Formula; Case; Theory; Remark; Result
the reaction Al(CH3)3I* → Al(CH3)2I* + CH3* on Mo(110); -; harmonic transition-state theory on r2SCAN+rVV10//rev-vdW-DF2; "the same calculation in rev-vdW-DF2 missed its lab check on barriers; an adsorbate has partly split; a pose with a barely broken bond is lower; a reactant or product has no intact minimum; further bonds break past the saddle"; "lg(k_fwd/s⁻¹) at 200 °C 8.1; lg(k_fwd/s⁻¹) at 300 °C 8.9; lg(k_fwd/s⁻¹) at 400 °C 9.4"
Ru(10-15): cyclo[C(CHCH)CH(O)CHCHCHCH]* → cyclo[C(CHC)CH(O)CHCHCHCH]* + H*; -; harmonic transition-state theory on RPBE//rev-vdW-DF2; -; "lg(k_fwd/s⁻¹) at 200 °C 13.0; lg(k_fwd/s⁻¹) at 300 °C 13.1; lg(k_fwd/s⁻¹) at 400 °C 13.1; log10 of the reverse rate constant in s⁻¹ at 300 °C, per site at unit coverages 5.4"
Rh(111): cyclo[CH2CH2CH2CH2CH2CH2CH2CH]* → cyclo[CH2CH2CH2CH2CH2CH2CHCH]* + H*; -; harmonic transition-state theory on rev-vdW-DF2; this method missed its lab check on barriers; "lg(k_fwd/s⁻¹) at 200 °C 10.0; lg(k_fwd/s⁻¹) at 300 °C 10.6; lg(k_fwd/s⁻¹) at 400 °C 11.0; log10 of the reverse rate constant in s⁻¹ at 300 °C, per site at unit coverages 4.8"
reaction Ir(MeCp)(chd)* + H* → Ir(chd)* + MeCpH* on Ir(211); MeCpH: 1-methylcyclopentadiene, chd: 1,3-cyclohexadiene; harmonic transition-state theory on rev-vdW-DF2; "this method missed its lab check on barriers; the saddle is only one stage's, and another may be higher; DFT didn't follow the whole path"; "log10 of the forward rate coefficient in s⁻¹ per surface site at 200 °C, for unit coverages of the reactants -11.1; log10 of the forward rate coefficient in s⁻¹ per surface site at 300 °C, for unit coverages of the reactants -6.9; log10 of the forward rate coefficient in s⁻¹ per surface site at 400 °C, for unit coverages of the reactants -4.0; log10 of the reverse rate constant in s⁻¹ at 300 °C, per site at unit coverages -15.2"